[DFT-PBEsol] ZrO₂ (polar orthorhombic Pca2₁) doped with In on 6.25% of the cation sublattice and charge-balanced by vacancies on 1.56% of O sites, (001)-oriented film at +2% biaxial strain, single Zr₃₀In₂O₆₃ special quasirandom structure, lowest unconstrained polarization-switching path found for 32 formula units (remark: not checked against measurements; the path passes a structure below both polar states; the saddle is unconfirmed): polarization switching barrier = 6.0 meV per formula unit
[harmonic transition-state theory on rev-vdW-DF2] reaction [CH3][N]1[SiH]2[N]([CH3])[C]12[CH3]* → cyclo[C(CH3)(NCH3)N(CH3)SiH]* on Co(0001) (remark: this method missed its lab check on barriers; the path may rise further; it probably has a faster way to split; only an estimate, as no saddle converged; further bonds break past the saddle): log10 of the forward rate constant in s⁻¹ at 200 °C = -1.8, log10 of the forward rate constant in s⁻¹ at 300 °C = 0.1, log10 of the forward rate constant in s⁻¹ at 400 °C = 1.4, base-10 logarithm of the reverse reaction rate constant in s⁻¹ at 300 °C = 10.2, log10 of the reaction probability per gas-surface collision at 300 °C = 0.0
[PBEsol on HSE06 geometries] 3C-silicon carbide, Rh substituting for Si, 3C polytype, charge 0, spin 1/2, about C3v symmetry, nucleus: Si with 4 C at 1.86 to 1.89 Å, 3.12 Å from the atom with the most spin, mean of 3 alike (remark: the isotropic part lacks core polarization): isotropic ²⁹Si hyperfine parameter A_iso = -4.38 MHz, anisotropic ²⁹Si hyperfine constant b (A∥ = a + 2b) = -0.61 MHz
[DFT (r2SCAN)] hydrogen interstitial defect in a-In-Ti-O, In/Ti = 5/1, Fermi level at the conduction band edge, relative to ½H₂ (remark: a learned potential made the glass; not checked against measurements; single trapped electrons weren't searched, and may be lower in hybrids; some of its traps are shallow in r2SCAN, and may ionise in a larger cell): standard deviation of the defect formation energy across sites (q = -1) = 0.44 eV
[ωB97X-D3(BJ)] transition state for gas-phase ligand exchange between WBr₅ and TiCl₄ to give WBr₄Cl and TiBrCl₃, doublet channel, step 2 (of 2): Ti-Br internuclear distance for the bond formed in going from reactants to products = 2.53 Å, MBO(Ti–Br) for the bond formed during the reaction = 0.72
[RPBE] Σ5 (210)[001] symmetric tilt GB in CsCl-type NiAl with Cu on Al sites, boundary loaded with 1.36 solute atoms per nm² (remark: not checked against measurements): most-stable-site segregation energy, bulk NiAl same-site reference, negative when bound = -0.13 eV
[PBEsol on HSE06 geometries] SiO₂/Si₃N₄, interstitial O (charge -2; 2.6 Å into the amorphous Si3N4 from the interface; nearest its centre are O at 0.0 Å, Si at 1.6 Å and Si at 1.8 Å) in a stack (remark: atoms' shifts narrowly missed their lab check; one small model of the interface): N 1s ΔBE due to the defect (initial state, single atom, r = 3.3 Å from the defect centre) = -0.96 eV, O 1s ΔBE due to the defect (initial state, single atom, r = 3.4 Å from the defect centre) = -0.62 eV, N 1s ΔBE due to the defect (initial state, single atom, r = 3.4 Å from the defect centre) = -0.72 eV
[rev-vdW-DF2//r2SCAN+rVV10] ZnF₂(110) plus one ZnF₂ unit, reaction Zn(Me2amd)* + F* → ZnF(Me2amd)(g) (Me2amd = N,N'-dimethylacetamidinate) at the added Zn atom (originally bonded to 5 F), 1.65 nm² supercell (remark: not checked against measurements): desorption energy of the etching product = 2.22 eV
[rev-vdW-DF2 on r2SCAN+rVV10 geometries] single Nb atom on freestanding 1T-HfS₂ monolayer with one S vacancy in the top S layer (remark: not checked against measurements): ΔE‡ for downward passage through the sheet, relative to the landing site on the upper face = 1.93 eV, penetration barrier from below, relative to the landing site = 2.39 eV
[DFT (r2SCAN)] cristobalite (α) SiO₂(101) holding 4.9 OCH₃ per nm², one impact of a neutral 25 eV Ar atom, perpendicular incidence, aimed 0.1 Å off the highest Si atom, path 1.24 Å from H (1.9 Å above the top) and 1.33 Å from C (0.8 Å above the top), substrate at 0 K (remark: not checked against measurements; one trajectory, not a mean): permanent energy change of the relaxed substrate and any sputtered or scattered species at rest, referenced to the unbombarded substrate and free projectile = 0.29 eV
[RPBE//rev-vdW-DF2] SiHCl₂–Cl bond-breaking step SiHCl₃* → SiHCl₂* + Cl* on Si-terminated t-MoSi₂(112) with 1.8 C₆H₆ nm⁻² preadsorbed, supercell area of 1.65 nm² (remark: a lower path may have been missed; the saddle is mainly another motion than the bond's breaking; the reactant is unbound in this method, so this means little): activation energy from the adsorbed reactant = 0.70 eV
[binary-encounter-Bethe (BEB) theory on G0W0 levels//ωB97X-D3(BJ)] gaseous AlCl(NMe2)2, name: chlorobis(dimethylamido)aluminium (remark: this method missed its lab check): peak electron-impact total ionization cross section (TICS) = 23.3 Å²
[LAK on r2SCAN+rVV10 geometries] 2H-MoSe₂ (space group P63/mmc) with Re replacing 4.17% of the Mo atoms (6.7×10²⁰ cm⁻³), neutral dopants periodically arranged in the layered bulk, cell fixed to the undoped r2SCAN+rVV10 one, spin-orbit interaction omitted (remark: the same calculation in HSE06 missed its lab check): theoretical electron-induced band gap change in the pristine host (jellium model, equal carrier density) = 0.000 eV
[ωB97M-V//r2SCAN+rVV10] (001) SnF₄, reaction Sn* + 4 F* + C2H6(g) → Sn vacancy + SnF3(C2H5)(g) + HF(g) at a top Sn atom (originally bonded to 6 F), 1.65 nm² supercell (remark: r2SCAN+rVV10 missed its lab check on which materials etch): overall ΔE per removed atom = 4.51 eV
[ωB97M(2) with measured sublimation enthalpies and rev-vdW-DF2's formation energy of the solid] reaction TaI5(g) + 3/2 [AlI3]2(g) + 7 H2(g) → Al3Ta(s) + 14 HI(g) (remark: the same calculation in ωB97M-V missed its lab check): 298 K reaction enthalpy = 12.30 eV
[hybrid DFT (HSE06)] Si (silicon), substitutional S atom next to the Ni interstitial, charge +1, spin 1/2, about C1 symmetry, nucleus: Si with 1 Ni at 2.28 Å and 3 Si at 2.31 to 2.34 Å, 2.28 Å from the atom with the most spin (remark: the isotropic part lacks core polarization): isotropic ²⁹Si hyperfine parameter A_iso = -37.5 MHz, anisotropic ²⁹Si hyperfine constant b (A∥ = a + 2b) = -21.7 MHz
[HSE06 on r2SCAN geometries] amorphous In-Ga-Zn-O (In:Ga:Zn = 5:1:6), O atom (bonded to 3 In and 1 Zn; 3.43 Å from the defect) at an O vacancy (charge 0; the missing O was bonded to 2 In and 2 Zn; nearest metals In at 1.6 Å, In at 1.9 Å, Zn at 2.3 Å, Zn at 2.7 Å and Zn at 2.9 Å) (remark: such values missed their lab check; a learned potential made the glass; the sign means little, as η is near 1): C_Q(¹⁷O) = -1.87 MHz
[ωB97M-V/C-PCM//B3LYP-D4] aqueous-phase reaction between S(O)₂(OH)(OOH) and Ge(OH)(GeH₃)₃ forming H₂SO₄ and Ge(OH)(GeH₃)₂(OGeH₃), 1 M undissociated species in pure water, implicit solvent only (remark: checked against only a few measurements): reaction free energy at 25 °C = -379.7 kJ mol⁻¹
[DFT (r2SCAN)] monoclinic hafnium oxide (space group No. 14), La substituting for Hf next to the Cu interstitial, spin-polarized, total moment 0 μB at charge state 0 and 1 μB at charge state -1, not the lowest-energy structure but a metastable one at charge state 0 (remark: one charge is never the lowest (negative U); the host also self-traps holes; from an extrapolated curve; such barriers missed their lab check, and real ones can be far lower): non-radiative hole-capture barrier by Marcus theory, starting from charge state -1 = 2.43 eV
[LAK on r2SCAN geometries] amorphous In-Zn oxide (In:Zn = 1:2), O atom (bonded to 2 In and 2 Zn; 3.38 Å from the defect) at an O vacancy with one H 2.5 Å away (charge -1; as H on metal; the missing O was bonded to 1 In and 3 Zn; the metals nearest to the vacant site are In at 1.6 Å, Zn at 1.8 Å, Zn at 1.8 Å, Zn at 2.1 Å and In at 3.4 Å) (remark: such values missed their lab check; a learned potential made the glass; it may ionize in a larger cell; metals trap two of the electrons, and in HSE06 such forms are almost never as stable as charge +1): C_Q(¹⁷O) = -3.23 MHz
[RPBE at r2SCAN's lattice] InGaZnO₄ (IGZO) (space group No. 10), Al substituting for Ga next to interstitial O, Ga and Zn ordered in rows, charge -2, C1 symmetry, local vibrational mode: the 2nd highest of 3 found about its light atoms (remark: its lab check passed, but had no case like this; the structure may be metastable in r2SCAN; may lie within the host's longitudinal optical band): vibrational frequency in the harmonic approximation = 710 cm^-1
[HSE06-D3(BJ)//r2SCAN+rVV10] Ge(111) terminated with one H per outermost Ge atom, etch step (*Ge)SiBr3 + Br(g) → *Ge• + SiBr4(g) (Br• breaking the last Si-Ge back bond, from the Si side), 1.25 nm² supercell (remark: this method missed its lab check on barriers; a barrierless path may exist; its electronic state is in doubt; semilocal DFT tends to lower or remove radicals' barriers): E_TS − E_products(ads) = 0.99 eV, max_(i<j) (E_j − E_i) along the reaction path, including desorption = 0.56 eV
[DFT (r2SCAN)] C-type yttrium oxide, F substituting for O next to F substituting for O, charge 0, atom: F with 4 Y at 2.28 to 2.56 Å, 1 F at 2.48 Å and 3 O at 2.77 to 2.88 Å, part of the defect: ground-state Bader charge of F = -0.85 e
[harmonic transition-state theory on r2SCAN+rVV10//rev-vdW-DF2] the reaction Ru(C6H6)(tmm)* → Ru(C6H6)* + tmm* on Ru(0001) precovered with 10.1 O per nm², 1.59 nm² cell, tmm: trimethylenemethane (remark: the same calculation in rev-vdW-DF2 missed its lab check on clean surfaces' barriers; the path may rise further; only an estimate, as no saddle converged; may be too fast, as any rise to the separated fragments isn't counted): log10 of the forward rate constant in s⁻¹ at 200 °C = 4.7, log10 of the forward rate constant in s⁻¹ at 300 °C = 6.0, log10 of the forward rate constant in s⁻¹ at 400 °C = 6.9, base-10 logarithm of the reaction probability per incident gas molecule at 300 °C, if not blocked by the layer = -0.2
[PBEsol + Landauer transport] [11̄0]-axis Σ11 (332) symmetric tilt CSL boundary with carbon solute atoms in body-centred cubic tungsten, interstitial dopant, areal concentration 1.06×10¹⁸ m⁻² (remark: the same calculation in r2SCAN missed its lab check on pure metals' clean boundaries; the functionals differ widely on the added resistance; may not be converged): additional specific resistance due to the solute = -0.030 fΩ m², AR = 1.51 fΩ m², mean electron reflectivity = 58.3 %, area-normalized Landauer conductance = 0.3856 ×10¹⁵ S/m²
[r2SCAN+rVV10] one He atom on free-standing pristine monolayer 1T-PtSe2, at the maximum of the minimum-energy path through the sheet (remark: bonds of the sheet break open): pore expansion ⟨Δr_∥⟩ (mean in-plane displacement of the nearest atoms, positive away from the guest) = 0.18 Å
[rev-vdW-DF2] subsurface hydrogen occupying an interstitial position in Mo(111), H adlayer at 15.5 at./nm² (8 at./cell), most weakly held atom buried at its energetically preferred site no more than 2.15 Å down, rest of the layer still on the surface: height h of H above the top atoms of the bare surface = -1.72 Å, d_min(H–Mo) = 1.89 Å, nearest-neighbor H–H distance between this atom and the rest of the layer = 2.94 Å, Bader charge on H = -0.45 e
[r2SCAN+rVV10 on rescaled r2SCAN geometries] TaN (space group P-6m2), Br trapped at a vacancy of N, Br next to 6 Ta and 8 N, including the vacancy's formation, Br taken from HBr with release of H2, removed N referred to the pure element (remark: not checked against measurements): solution energy E_sol excluding zero-point energy = 8.88 eV, solution energy E_sol with r²SCAN ZPE = 8.91 eV
[r2SCAN+rVV10 on rescaled r2SCAN geometries] Pd2Si (space group P-62m), interstitial B, most stable site, B taken from α-rhombohedral B (remark: not checked against measurements): solution energy E_sol excluding zero-point energy = 1.00 eV
[RPA@PBEsol//r2SCAN+rVV10] AlN(0001) at 3 F per 4 top-layer Al, in which 2.0 N atoms per nm² have each been replaced by 3 F, reaction N(surface) + 3 HF(g) → 3 F(surface) + NH3(g), 1.00 nm² supercell (remark: not checked against measurements; a rebuilt layer, which a real surface needn't reach; the polar slab has an unscreened field): avg. reaction energy, zero to current coverage = -4.30 eV
[r2SCAN+rVV10] ZrO₂(1̄11) (monoclinic, hydroxylated, bridging OH at 4.5 nm⁻²), surface Zr atom (bonded to 6 O, and to Cl of the adsorbate; 1.5 Å below the adsorbate-free surface's top heavy atom; one of 2 alike) beside reacted PCl3 (split into ClP (on O) and 2 × Cl (on Zr)), adsorption density 0.75 nm⁻² (remark: other products may be lower): smallest bonded Zr–O distance = 2.06 Å, longest Zr–O bond = 2.37 Å, r(Zr_surf–Cl_ads) = 2.62 Å
[DFT (r2SCAN)] monoclinic gallium oxide, N substituting for O next to the Li interstitial, charge state 0, at the O site coordinated by 4 Ga at 1.87–2.07 Å (remark: such values missed their lab check): O 1s E_B(defective) − E_B(pristine) in the initial-state picture for an atom 4.1 Å from the defect centre = -0.19 eV